Computed values

Compound  System  Method  Remark  Result
N_O + H near the interface of amorphous SiO2 on amorphous InGaZnO4  d_int = 6.3 Å (in a-InGaZnO4, from interface #2)  HSE  one site in one model; includes a wider rearrangement of the stack; an unsure charge correction; the passivant doesn't stay bonded at the defect; not checked against measurements  binding energy of H relative to a free H atom (positive if bound), charge state +3 before and after binding 3.35 eV
B on C's site with added H near the interface of SiO2 on the polar faces of 4H-SiC  1.3 Å into the 4H-SiC from interface 1, the Si face, (0001), of 4H-SiC against SiO2  HISS  one site in one model; its depth differs with its charge; not checked against measurements  binding energy of H relative to a free H atom (positive if bound), charge state 0 before and after binding 3.40 eV; energy released on capture of an isolated hydrogen atom from vacuum (EF − EV = 0 in 4H-SiC) 3.71 eV; BE w.r.t. free H atom (positive = bound, midgap EF in 4H-SiC) 2.47 eV; binding energy with respect to free atomic hydrogen for a Fermi level at the 4H-SiC conduction-band edge (positive means favourable) 0.64 eV
near-interface V_Ga-H defect in an Al2O3/GaN(0001) stack  3.4 Å into the GaN from its (0001) gallium-face interface with Al2O3 (interface 1)  HISS  one site in one model; the defect moves or rebonds away from this site; includes a wider rearrangement of the stack; an unsure charge correction; not checked against measurements  energy released on binding a free H atom when EF lies at the top of the GaN valence band 4.75 eV
an O vacancy with added H near the interface of SiO2 on relaxed Si0.5Ge0.5(001)  0.0 Å into the amorphous SiO2 from interface 1  r²SCAN  one site in one model; not checked against measurements  binding energy of H relative to a free H atom (positive if bound), charge state 0 before and after binding 1.16 eV; binding energy of H relative to a free H atom (positive if bound), charge state -1 before and after binding 4.32 eV; energy released on binding a free H atom when EF lies at the top of the Si0.5Ge0.5 valence band 1.52 eV; binding energy relative to an isolated H atom with the Fermi level at midgap of Si0.5Ge0.5 (positive = bound) 1.52 eV; BE w.r.t. free H atom (positive = bound, EF at Si0.5Ge0.5 CB edge) 1.82 eV
O vacancy with added H near the amorphous ZrO2/amorphous Al2O3 interface  d_int = 0.1 Å (in a-Al2O3, from interface #1)  HISS  one site in one model; includes a wider rearrangement of the stack; not checked against measurements  binding energy of H relative to a free H atom (positive if bound), charge state -1 before and after binding 2.54 eV; binding energy of H relative to a free H atom (positive if bound), Fermi level at the CBM of amorphous ZrO2 2.54 eV
V_O + H near the HfO2/Si(001) interface  in amorphous HfO2, 2.7 Å from interface 1, where the upper (001) face of Si meets HfO2  HISS  one site in one model; a nearby site is lower; a lower state of another sort isn't counted; a lower structure may be missing; the passivant doesn't stay bonded at the defect; includes a wider rearrangement of the stack; its depth differs with its charge; not checked against measurements  binding energy referenced to a single H atom in vacuum (p-type limit with EF at the Si VBM, positive for exothermic binding) 3.08 eV
O vacancy with added H near the amorphous HfO2/amorphous SiO2 interface  d_int = 5.5 Å (in a-SiO2, from interface #1)  HSE  one site in one model; the passivant doesn't stay bonded at the defect; its depth differs with its charge; not checked against measurements  binding energy of H relative to a free H atom (positive if bound), Fermi level at the CBM of amorphous HfO2 2.86 eV
dangling bond on a Ga atom bonded to three N, with H added, near the interface of SiO2 on the polar orientations of Al0.25Ga0.75N  within Al0.25Ga0.75N at 0.6 Å from interface 1, formed by SiO2 and the metal-polar (0001) surface of Al0.25Ga0.75N  HISS  one site in one model; a lower structure may be missing; a form with H as a separate proton is probably lower; not checked against measurements  binding energy of H relative to a free H atom (positive if bound), charge state 0 before and after binding 3.46 eV; energy released on binding a free H atom when EF lies at the top of the Al0.25Ga0.75N valence band -0.12 eV
an O vacancy with added H near the interface of amorphous Al2O3 on β-Ga2O3(-201)  1.4 Å into the amorphous Al2O3 from interface 1  HISS  one site in one model; not checked against measurements  binding energy of H relative to a free H atom (positive if bound), charge state +1 before and after binding 3.97 eV; binding energy (positive if bound) relative to a free H atom (Fermi level at the CBM of β-Ga2O3) 2.97 eV
N_O + H near the interface of amorphous HfO2 on amorphous In3GaZn2O8  d_int = 0.5 Å (in a-In3GaZn2O8, from interface #1)  r²SCAN  one site in one model; includes a wider rearrangement of the stack; the passivant doesn't stay bonded at the defect; not checked against measurements  binding energy of H relative to a free H atom (positive if bound), charge state +5 before and after binding 2.85 eV; binding energy of H relative to a free H atom (positive if bound), charge state +3 before and after binding 3.04 eV; binding energy of H relative to a free H atom (positive if bound), charge state +2 before and after binding 3.53 eV; binding energy with respect to atomic H (positive = exothermic binding) at EF = EV of amorphous In3GaZn2O8 3.72 eV
interfacial N dangling bond backed by two Si and one Ga, with H added, in Si3N4 on the polar faces of Al0.25Ga0.75N  1.4 Å on the a-Si3N4 side of interface 1, Al0.25Ga0.75N(0001) metal face  HISS  one site in one model; the carrier is trapped on other atoms nearby; a lower structure may be missing; not checked against measurements  binding energy of H relative to a free H atom (positive if bound), charge state 0 before and after binding 4.22 eV